First-principles data

| compound | symmetry | case | functional | remark | energy of formation [eV] |
|---|---|---|---|---|---|
| Ga3In3PAs5 | Pm, no. 6 | neutral vacant Ga site (site 1 of 3), 24-atom cell, from the pure elements | PET-OMat-S (machine-learned potential) | - | 3.1 |
| Ti5N2 | P-1, no. 2 | neutral vacant Ti site (site 2 of 3), 28-atom cell, N-rich | r2SCAN | - | 1.8 |
| InPt3 | P63/mmc, no. 194 | neutral antisite Pt on the In sublattice, 24-atom cell, In-rich | r2SCAN+SOC | doubtful: it includes the strain energy of another functional's geometry | 2.4 |
| Ru2MgGe2 | P4/mbm, no. 127 | neutral antisite Mg on the Ge sublattice, 30-atom cell, from the pure elements | SevenNet-0 (machine-learned potential) | - | -0.3 |
| BiZnAg | C2/m, no. 12 | neutral antisite Ag on the Bi sublattice, 24-atom cell, from the pure elements | PET-MAD-S 1.6 (machine-learned potential) | - | 0.4 |
| Ba2Ag4InSn3 | P-4m2 | neutral Sn vacancy (5-fold site), 30-atom cell, from the pure elements | PBEsol | - | 1.8 |
| Co8HfMg3 | P3m1, no. 156 | neutral vacant Mg site (next to 12 Co and 4 Mg), 36-atom cell, from the pure elements | r2SCAN | - | 2.2 |
| Ga3InSe3S | R3m, no. 160 | neutral vacant Ga site (next to 1 In and 3 Se), 32-atom cell, from the pure elements | LDA | doubtful: it includes the strain energy of another functional's geometry | 2.4 |
| AlIn3P3As | Cm, no. 8 | neutral interstitial F atom, 32-atom cell, from the pure elements | PBEsol | - | -2.4 |
| Sr4N2HBr | R-3m, no. 166 | neutral vacant Sr site (3-fold site), 32-atom cell, from the pure elements | LDA | doubtful: it includes the strain energy of another functional's geometry | 5.1 |
| ZnO | R3m | neutral Zn vacancy (site 1 of 4), 32-atom cell, O-rich | r2SCAN | - | 2.7 |
| Al3Ag7 | P1, no. 1 | neutral vacant Al site (site 1 of 3), 30-atom cell, Al-rich | PBEsol | - | 1.0 |
| GaCoRuZr | F-43m, no. 216 | neutral vacant Ga site, 32-atom cell, from the pure elements | LDA | doubtful: it includes the strain energy of another functional's geometry | 4.7 |
| SnTi8 | I4/mmm, no. 139 | neutral vacant Ti site (next to 1 Sn and 11 Ti), 27-atom cell, Sn-rich | r2SCAN | - | 2.4 |
| Al4GaIn3P8 | Pm, no. 6 | neutral vacant P site (site 2 of 8), 32-atom cell, from the pure elements | r2SCAN | - | 4.1 |
| W3Ti2Hf3C4 | P3m1, no. 156 | neutral antisite Ti on the Hf sublattice (site 3 of 3), 48-atom cell, from the pure elements | r2SCAN | doubtful: the cells may differ in a second way, such as a distortion that only some of them made, so their differences needn't come from the stated change | -0.1 |